PaSbS4 [C2/m]
functional: r²SCAN+rVV10
E_form: -1.11 eV atom⁻¹

V0.75Ta0.25 [Im-3m, no. 229], random-alloy phase
functional: DFT (r2SCAN)
E_form: 0.04 eV atom⁻¹

Sr3SiO5 [P4/ncc, no. 130]
functional: DFT (r2SCAN)
E_form: -3.22 eV atom⁻¹

defect chalcopyrite ZnGa2Te4
functional: r²SCAN+rVV10
E_form: -0.45 eV atom⁻¹